HfO2 in Pca21, F on O's site next to La on Hf's site, charge -1, spin 1/2, on the O site with 3 Hf at a mean 2.10 Å, about C1 symmetry, nucleus: Hf with 6 O at 2.07 to 2.40 Å and 1 F at 2.15 Å, with the most spin; PBEsol on HSE06 geometries (remark: this charge is never the stable one; the electron may be partly the host's own); net spin on the atom (in its Voronoi cell) 0.241 electrons
hexagonal La2O3 in P-3m1, trigonal, Va_O–Zr_La pair, charge -2, spin 3/2, on the O site with 4 La at a mean 2.39 Å, about C3v symmetry, nucleus: La with 7 O at 2.36 to 2.79 Å, 3.7 Å from the atom with the most spin; hybrid DFT (HSE06); net spin on the atom (in its Voronoi cell) 0.148 electrons; net s spin on the atom (in its PAW sphere) 0.004 electrons; net p spin on the atom (in its PAW sphere) 0.009 electrons; net d spin on the atom (in its PAW sphere) 0.038 electrons; net f spin on the atom (in its PAW sphere) 0.018 electrons
amorphous oxide of In and Ga in the atomic ratio 3:1, In atom (bonded to 6 O; 3.83 Å from the defect) at an O vacancy (charge +2; the missing O was bonded to 4 In; nearest metals In at 2.1 Å, In at 2.2 Å, In at 2.4 Å, In at 2.6 Å and In at 3.5 Å); DFT (r2SCAN) (remark: such values missed their lab check, which had only other elements; a learned potential made the glass; the structure isn't a minimum in HSE06); quadrupole coupling C_Q of ¹¹⁵In 302 MHz; field-gradient asymmetry η 0.51
Ru segregant at the N-terminated Mo(110)/WC-type TaN(0001) coincidence interface, areal solute density 1/1.05 nm⁻², commensurate 15:14 surface cells, θ = 0.4°, ε(TaN) = 1.4%, -0.7%; DFT-PBEsol (remark: not checked against measurements; an idealized interface, with no sites tried inside the TaN); segregation energy from a substitutional site in bulk Mo (negative if bound) (most stable site) -0.64 eV
reaction SiHCl3* → SiHCl2* + Cl* on Si-terminated IrSi(011) (axes b < a < c) precovered with 3.8 PF3 per nm², supercell area of 1.57 nm²; r²SCAN+rVV10//rev-vdW-DF2 (remark: the same calculation in rev-vdW-DF2 missed its lab check on clean surfaces' barriers; a lower path, on which other bonds change too, may exist; the clean surface's value is doubtful); energy of the transition state less that on the clean surface, both relative to the gas 1.24 eV
substitutionally Ta-doped HfS2 (P-3m1, 4.17% of Hf sites, 6.2×10²⁰ cm⁻³), bulk layered crystal, periodic neutral dopants, undoped r2SCAN+rVV10 lattice, site symmetry -3m, no SOC; TASK on r²SCAN+rVV10 geometries (remark: not checked against measurements; another form is close in energy, and other methods may prefer it); shift on doping of the lowest level into which the conduction band edge splits (majority spin) -0.596 eV; spectral weight of the lowest level into which the conduction band edge splits (majority spin) 12 %; shift on doping of the second-lowest level into which the conduction band edge splits (majority spin) -0.139 eV; spectral weight of the second-lowest level into which the conduction band edge splits (majority spin) 48 %; shift on doping of the third-lowest level into which the conduction band edge splits (majority spin) 0.086 eV; spectral weight of the third-lowest level into which the conduction band edge splits (majority spin) 30 %
MIM structure with a monoclinic HfO2(010) dielectric and TiN(001) electrodes, O atom (bonded to 3 Hf at 2.10 to 2.45 Å and 1 La at 2.29 Å; bonded to the added La; 3.2 Å into the monoclinic HfO2(010) from the electrode's outer plane) at La on Ti's site (1.0 Å outside the electrode's outer plane) in a stack; r²SCAN ΔSCF (remark: atoms' shifts narrowly missed their lab check; one small model of the interface; the stack has a lower, rebuilt form; includes a wider rearrangement of the stack); core-level O 1s binding-energy shift (relative to the same atom without the defect) 0.48 eV
amorphous multicomponent oxide with In, Ga and Zn cations in a mole ratio of 2:3:1, O atom (bonded to 3 In and 1 Zn; 3.20 Å from the defect) at an O vacancy with one H 2.5 Å away (charge -1; as H on metal; the missing O was bonded to 2 In, 1 Ga and 1 Zn; the metals nearest to the vacant site are In at 1.6 Å, Ga at 1.7 Å, Zn at 2.3 Å, In at 2.6 Å and In at 3.5 Å); DFT (r2SCAN) (remark: such values missed their lab check; a learned potential made the glass; metals trap two of the electrons, and in HSE06 such forms are almost never as stable as charge +1); quadrupole coupling C_Q of ¹⁷O 2.72 MHz; field-gradient asymmetry η 0.36
cubic GaAs, Va_As–N_As pair, charge +3, Cs symmetry, local vibrational mode: the highest of 3, mainly a stretch of Ga-N; DFT (r2SCAN); harmonic wavenumber 534 cm-1; harmonic wavenumber (64-site cell, one k-point) 540 cm-1; harmonic wavenumber (¹⁵N in place of ¹⁴N at the defect's N) 518 cm-1
4H-SiC in P63mc, hexagonal, Co_i, 4H polytype, charge +1, 2 unpaired electrons, no free-carrier scattering, 1e20 defects/cm³; r²SCAN + T-matrix and Boltzmann transport (remark: this method missed its lab check on dopants that give free carriers; the defect's scattering is probably a little low; leaves out scattering by the defect's spin or reorientation); lattice thermal conductivity at 300 K (perpendicular to c) 202 W/(m K); lattice thermal conductivity at 300 K (along c) 175 W/(m K)
reaction Ta((CH3)3CN)(N(CH3)2)3(NH2)* + H* → Ta((CH3)3CN)(N(CH3)2)2(NH2)* + HN(CH3)2* on N-terminated ε-TaN(10-11); RPBE//rev-vdW-DF2 (remark: only an estimate, as no saddle converged; further bonds break past the saddle); activation barrier from the separately adsorbed reactants 1.92 eV
initially bare Si(111), with adatoms and rest atoms (2×2), after adsorbing 10.4 I per nm², reaction 1/2 I2(g) → I(surface), 1.53 nm² cell; HSE06//r²SCAN+rVV10 (remark: r2SCAN+rVV10 missed its lab check on metals; a rebuilt layer, which a real surface needn't reach); mean reaction energy (from zero up to this coverage) -1.05 eV; mean reaction energy (from 7.8 per nm² up to this coverage) 0.17 eV
the reaction CF3C(O)CCO* → CC(CF3)O* + CO* on Rh(100); optB88-vdW//rev-vdW-DF2 (remark: the same calculation in rev-vdW-DF2 missed its lab check); activation barrier from the adsorbed reactant 0.53 eV
amorphous Ga-Zn oxide (Ga:Zn = 1:5), Ga atom (bonded to 4 O; 3.57 Å from the defect) at an O vacancy (charge 0; the missing O was bonded to 4 Zn; nearest metals Zn at 1.5 Å, Zn at 1.7 Å, Zn at 2.4 Å, Zn at 2.9 Å and Zn at 3.0 Å); DFT (r2SCAN) (remark: not checked against measurements; a learned potential made the glass; includes a lasting rearrangement of the glass; with the core hole its sign may differ); initial-state Ga 1s binding-energy shift (relative to its element's mean in the defect-free film) 0.28 eV; initial-state Ga 1s binding-energy shift (relative to the same atom without the defect) 0.18 eV
(Li, Ti)-codoped w-GaN with Li on 12.5% and Ti on 25% of cation sites, 0 GPa, one Ga30Ti12Li6N48 quasirandom supercell, spatially uniform +P to −P switching through P6_3/mmc; DFT (LDA) (remark: not checked against measurements); switching barrier 152.5 meV per formula unit; energy of the reversed state relative to the start, with the dopants left in place -4.0 meV per formula unit; spontaneous polarization (half the charge switched along c) 124.1 μC/cm²
vacancy-mediated diffusion of substitutional Cl paired with a vacancy on the Ir sublattice along the Σ3 (112)[1-10] symmetric tilt boundary of CsCl-type IrAl; DFT-PBEsol (remark: not checked against measurements; a lower path may exist); migration barrier (along [1-10]) 4.97 eV